First-principles data

Calculations on Sn₄Au₃PtBa₂ (space group #115) with r²SCAN yield an interband ε2 (3 eV) of 9.2 and an interband ε2 (5 eV) of 6.4.
With r²SCAN+rVV10, we obtain for InY₅Te₄ (space group #87) an interband ε2 (0.5 eV) of 22, an interband ε2 (0.75 eV) of 9.3, an interband ε2 (1 eV) of 7.4, an interband ε2 (1.25 eV) of 12, an interband ε2 (1.5 eV) of 12 and an interband ε2 (2 eV) of 9.6.
Calculations on La8Ir3PdTe4 (space group R-3m) with r²SCAN+rVV10 yield an interband ε2 (3 eV) of 17 and an interband ε2 (5 eV) of 9.2.
Calculations on Sr2RhAg (space group Amm2) with r²SCAN yield an interband ε2 (3 eV) of 9.7 and an interband ε2 (5 eV) of 2.2.
Calculations on RuMn₂N (space group #160) with r²SCAN yield an interband ε2 (0.5 eV) of 114, an interband ε2 (0.75 eV) of 70, an interband ε2 (1 eV) of 48, an interband ε2 (1.25 eV) of 37, an interband ε2 (1.5 eV) of 29 and an interband ε2 (2 eV) of 26.
Calculations on Ba2Zn2I (space group R-3m) with r²SCAN+rVV10 yield an interband ε2 (0.5 eV) of 25, an interband ε2 (0.75 eV) of 26, an interband ε2 (1 eV) of 21, an interband ε2 (1.25 eV) of 12, an interband ε2 (1.5 eV) of 9.4 and an interband ε2 (2 eV) of 6.8.
Calculations on Ca2RhZn (space group Amm2) with r²SCAN yield an interband ε2 (0.5 eV) of 29, an interband ε2 (0.75 eV) of 39, an interband ε2 (1 eV) of 35, an interband ε2 (1.25 eV) of 21, an interband ε2 (1.5 eV) of 21 and an interband ε2 (2 eV) of 13.
Calculations on uranium dialuminide (UAl₂) (space group #227) with r²SCAN yield an interband ε2 (3 eV) of 20 and an interband ε2 (5 eV) of 9.1.